First-principles data

CdLi2Ge [Fm-3m, no. 225] / DFT-PBEsol (remark: doubtful) / mean Fermi velocity: 8.801 10⁵ m/s
thortveitite-type Y2Si2O7, +1.6% biaxial strain in the (100) plane / DFT-PBE / energy relative to the unstrained cell: 3.842 meV/atom / mean in-plane stress, positive in tension: 3.095 GPa
CuMgP [Pnma, no. 62], +2% biaxial strain in the (100) plane, other dimensions held / hybrid DFT (HSE06) / calculated band gap: 0.65 eV
SiSH2 [P4/mmm, no. 123] / PET-OMAD-S (machine-learned potential) / formation energy: 0.14 eV per atom
PbMo5Ge6 [P3m1] / MACE-MPA-0 (machine-learned potential) / formation energy: 0.32 eV per atom
cubic AlLaO3 [Pm-3m, no. 221], +2.25% shear strain between [001] and [110] / GW (G₀W₀@PBEsol) / calculated band gap: 4.80 eV [experiment: unstrained AlLaO3 (perovskite, R-3c): band gap 5.6 eV]
VTiO4 [I4_1md, no. 109] / DFT (r2SCAN) / density of states within about 0.4 eV of the Fermi level: 0.281 states/eV per atom / spin polarisation near the Fermi level: 99.61 % / largest spin moment on one atom: 1.035 μB
ordered W0.5Mo0.5S2 [P-6m2, no. 187], +1.5% uniaxial strain along [0001] / GFN1-xTB (tight binding) (remark: doubtful: it relaxed to a cell whose proportions differ from the given one's by over 8%) / energy relative to the unstrained cell: 0.924 meV/atom / uniaxial stress, positive in tension: 1.085 GPa
Al5Ga5C6As2 [P3m1, no. 156] / MACE-MPA-0 (machine-learned potential) / bulk modulus: 117 GPa
ordered ZnSe0.5Te0.5 [P3m1, no. 156] / PET-OMat-S+D3(BJ) (machine-learned potential) / shear modulus (Hill average): 21.35 GPa / Young's modulus (Hill average): 56.59 GPa / energy relative to the P-4m2 structure: 9.21 meV/atom / Poisson's ratio (Hill average): 0.326 / longitudinal speed of sound in a polycrystal: 3.874 km/s / transverse speed of sound in a polycrystal: 1.970 km/s
W3Re [Immm], +1.6% uniaxial strain along [010], other dimensions held / EAM (force field) / energy relative to the unstrained cell: 6.381 meV/atom / uniaxial stress, positive in tension: 8.214 GPa
Ni2DySb2 [P4/nmm, no. 129] / DFT-PBE / formation energy: -0.56 eV per atom